Computed values

pristine Mo(110), surface Mo atom (bonded to 10 Mo, and to Hf of the adsorbate; level with the adsorbate-free surface's top heavy atom) beside the adsorbed product of the step Hf(NMe2)4 → Hf(NMe2)3* + NMe2*, coverage = 0.89/nm2 / RPBE ΔSCF on r2SCAN+rVV10 geometries (remark: its lab check passed, but had no case like this; the product may have lower forms) / Mo 3d5/2 XPS peak position on a Fermi-referenced binding-energy scale calibrated with one measured line: 227.53 eV / EB(Mo 3d5/2) − EB(substrate Mo 3d5/2): -0.37 eV